Computed values

Compound & Space group & Functional & Result \\
\hline
Cd3MgSe4 & No. 156 & revPBE & G_Hill 14.13 GPa; Young's modulus E in the Hill approximation 38.01 GPa; single-crystal elastic constant C11 61.46 GPa; single-crystal elastic constant C12 33.83 GPa; single-crystal elastic constant C13 27.87 GPa \\
CaMgSc4Se8 & No. 216 & PET-OMat-S (machine-learned potential) & G_Hill 14.20 GPa; Young's modulus E in the Hill approximation 39.16 GPa; single-crystal elastic constant C11 61.36 GPa; single-crystal elastic constant C12 50.02 GPa; single-crystal elastic constant C44 25.79 GPa \\